low quartz (silica), +3% equibiaxial strain in (112̄0) by DFT-PBE => εzz (z normal to the (112̄0) plane) 0.003 %
NiAs-type molybdenum mononitride in P6₃/mmc, #194, +2.25% equibiaxial strain in (112̄0) by DFT (r2SCAN) => εzz (z normal to the (112̄0) plane) -1.567 %
Tl₉Sb₂AsS₉ in P3m1, #156, +1% equibiaxial strain in (112̄0) by DFT-PBE => εzz (z normal to the (112̄0) plane) -0.708 %
NaMo₃Se₃ in P6₃/m, #176, -1% equibiaxial strain in (112̄0) by DFT-PBE => εzz (z normal to the (112̄0) plane) 0.989 %
Cu₅Zn in P3̄m1, #164, -1.2% equibiaxial strain in (112̄0) by DFT-PBEsol => εzz (z normal to the (112̄0) plane) 1.312 %
HfMoN₂ in P6̄m2, #187, +2.4% equibiaxial strain in (112̄0) by DFT-PBE => εzz (z normal to the (112̄0) plane) -1.470 %
GeSi₄C₄Sn in P3m1, #156, -1.6% equibiaxial strain in (112̄0) by DFT-PBE => εzz (z normal to the (112̄0) plane) 1.370 %